titanium in P63/mmc, V substituting for Ti at the unstable stacking fault for 1/3[-12-10] slip on (10-10) / PBEsol on r²SCAN geometries (remark: not checked against measurements; this method finds another magnetic state) / E_seg at the site nearest the fault plane, negative for binding: -0.065 eV
Zr in P63/mmc, interstitial O at the I2 stacking fault on (0001) / PBEsol on r²SCAN geometries (remark: not checked against measurements) / defect–fault interaction energy at the energetically preferred fault site, negative if attractive: -0.020 eV
molybdenum in Im-3m, Mn substituting for Mo at the unstable stacking fault for 1/2[1-11] slip on (110) / r²SCAN (remark: not checked against measurements) / E_seg at the site nearest the fault plane, negative for binding: -0.391 eV / Δγ per 1% of sites (dilute random solution estimate): -16.9 mJ/m²
aluminium in Fm-3m, Os replacing Al at the coherent twin interface with (111) twin plane / r²SCAN (VASP) (remark: not checked against measurements; the reference site may not be converged) / E_seg at the site nearest the fault plane, negative for binding: -0.004 eV / E_seg at the most stable site near the fault, negative for binding: -0.016 eV
rhenium in P63/mmc, Cd_Re at the (0001) I2 stacking fault / r²SCAN (remark: not checked against measurements; the reference site may not be converged) / E_seg at the site nearest the fault plane, negative for binding: -0.025 eV / E_seg at the most stable site near the fault, negative for binding: -0.054 eV
Pt in place of one Si atom 3.1 Å below the Ni-terminated δ-Ni2Si(100) surface, axes b < a < c / rev-vdW-DF2 (remark: this method missed its lab check on pure metals; a whole plane shifted sideways, so it may depend on the slab's size) / seg. energy (ref. like site at depth 3.5 Å, negative favors this site): -0.02 eV
cadmium(II) telluride in F-43m, P substituting for Te at an intrinsic stacking fault (ISF) on (111), in the q = -1 charge state / r²SCAN (remark: not checked against measurements) / dopant segregation energy at the site closest to the fault plane, taken from the side of the polar fault with the lower dopant energy, negative values meaning segregation is favored: 0.028 eV / dopant segregation energy at the most favorable site near the fault, taken from the side of the polar fault with the lower dopant energy, negative values meaning segregation is favored: 0.009 eV
copper in Fm-3m, Re substituting for Cu at an extrinsic stacking fault (ESF) on (111) / PBEsol on r²SCAN geometries (remark: not checked against measurements) / E_seg at the site nearest the fault plane, negative for binding: 0.029 eV / E_seg at the most stable site near the fault, negative for binding: 0.009 eV
indium mononitride in P63mc, C_N at the (0001) I1 stacking fault, in the q = -1 charge state / r²SCAN (remark: not checked against measurements) / dopant segregation energy at the site closest to the fault plane, taken from the side of the polar fault with the lower dopant energy, negative values meaning segregation is favored: -0.013 eV
substitutional Mg at the Co site 0.1 Å below the Co/Si-terminated CoSi(100) surface, Mg displaced from the lattice site after relaxation / BEEF-vdW on rescaled rev-vdW-DF2 geometries (remark: the same calculation in rev-vdW-DF2 missed its lab check on pure metals) / seg. energy (ref. like site at depth 4.3 Å, negative favors this site): -1.96 eV
elemental rhodium in Fm-3m, V substituting for Rh at an intrinsic stacking fault (ISF) on (111) / PBEsol on r²SCAN geometries (remark: not checked against measurements) / E_seg at the site nearest the fault plane, negative for binding: -0.165 eV
GaSb in F-43m, Sn on Sb's site at the coherent twin boundary on (111), a rotation twin, charge -1 / PBEsol on r²SCAN geometries (remark: not checked against measurements) / dopant segregation energy at the site closest to the fault plane, taken from the side of the polar fault with the lower dopant energy, negative values meaning segregation is favored: 0.014 eV / dopant segregation energy at the most favorable site near the fault, taken from the side of the polar fault with the lower dopant energy, negative values meaning segregation is favored: 0.000 eV
elemental ruthenium in Fm-3m, Re substituting for Ru at an intrinsic stacking fault (ISF) on (111) / PBEsol on rescaled r²SCAN geometries (VASP) (remark: not checked against measurements) / E_seg at the site nearest the fault plane, negative for binding: -0.037 eV
cadmium monosulfide in P63mc, Cu_Cd at the (0001) I2 stacking fault, in the q = -1 charge state / r²SCAN (remark: not checked against measurements) / dopant segregation energy at the site closest to the fault plane, taken from the side of the polar fault with the lower dopant energy, negative values meaning segregation is favored: 0.019 eV / dopant segregation energy at the most favorable site near the fault, taken from the side of the polar fault with the lower dopant energy, negative values meaning segregation is favored: 0.000 eV
GaAs in F-43m, S on As's site at the extrinsic stacking fault on (111), charge +1 / r²SCAN (VASP) (remark: not checked against measurements; uncertain by about 0.005 eV from the potential step across the fault) / dopant segregation energy at the site closest to the fault plane, taken from the side of the polar fault with the lower dopant energy, negative values meaning segregation is favored: -0.001 eV / dopant segregation energy at the most favorable site near the fault, taken from the side of the polar fault with the lower dopant energy, negative values meaning segregation is favored: -0.019 eV
Ir in Fm-3m, Y on Ir's site at the intrinsic stacking fault on (111) / RPBE on r²SCAN geometries (remark: not checked against measurements) / E_seg at the site nearest the fault plane, negative for binding: -0.388 eV
wolfram in Im-3m, Ti substituting for W at the unstable stacking fault for 1/2[1-11] slip on (110) / RPBE on r²SCAN geometries (remark: not checked against measurements) / E_seg at the site nearest the fault plane, negative for binding: 0.023 eV
gold in Fm-3m, Bi substituting for Au at an intrinsic stacking fault (ISF) on (111) / PBEsol on rescaled r²SCAN geometries (VASP) (remark: not checked against measurements) / E_seg at the site nearest the fault plane, negative for binding: -0.150 eV
WSi2 in I4/mmm, F on Si's site at the stacking fault on (110), with a shift of 1/4[1-11] / RPBE on r²SCAN geometries (remark: not checked against measurements; a lower structure may be missing) / E_seg at the site nearest the fault plane, negative for binding: -0.269 eV
boron nitride in F-43m, S substituting for N at an intrinsic stacking fault (ISF) on (111), in the q = +1 charge state / PBEsol on r²SCAN geometries (remark: not checked against measurements) / dopant segregation energy at the site closest to the fault plane, taken from the side of the polar fault with the lower dopant energy, negative values meaning segregation is favored: -0.099 eV / dopant segregation energy at the most favorable site near the fault, taken from the side of the polar fault with the lower dopant energy, negative values meaning segregation is favored: -0.121 eV
moly disilicide in I4/mmm, Si-site Ge at a (110) planar stacking fault (SF), displacement vector 1/4[1-11] / r²SCAN (remark: not checked against measurements) / E_seg at the site nearest the fault plane, negative for binding: 0.058 eV / E_seg at the most stable site near the fault, negative for binding: -0.002 eV
substitutional O on one Al site 2.9 Å below the Al-terminated NiAl(100) surface, O displaced from the lattice site after relaxation / RPBE on rescaled rev-vdW-DF2 geometries (remark: the same calculation in rev-vdW-DF2 missed its lab check on pure metals; run without spin, though it may be magnetic; metastable, as a structure with a displaced host atom lies lower) / seg. energy (ref. like site at depth 5.7 Å, negative favors this site): -1.30 eV
gallium mononitride in P63mc, beryllium replacing gallium at the prismatic stacking fault on the (11-20) plane, fault vector 1/2[1-101], defect charge q = -1 / PBEsol on r²SCAN geometries (remark: not checked against measurements) / E_seg at the site nearest the fault plane, negative for binding: -0.063 eV
scandium trialuminide in Pm-3m, substitutional Mg on the Al site at a superlattice intrinsic stacking fault on the (111) plane, displacement vector 1/3[-1-12] / PBEsol on r²SCAN geometries (remark: not checked against measurements) / E_seg at the site nearest the fault plane, negative for binding: -0.019 eV / E_seg at the most stable site near the fault, negative for binding: -0.015 eV